DFT results

* a-InGaZnO4 with OH coverage of 6.9 nm⁻², surface Zn atom (bonded to 3 O, and to I of the adsorbate; 0.8 Å below the adsorbate-free surface's top heavy atom) beside reacted SiH2I2 (split into SiH2 (on O), I (on Zn) and I (on In)), coverage = 0.86/nm2: HSE06 ΔSCF on r2SCAN+rVV10 geometries (remark: its lab check passed, but had no case like this; one small patch, and a learned potential made the glass; the surface is metastable, as it has a lower form; other products may be lower) Zn 2p3/2 CLS relative to the substrate component 0.51 eV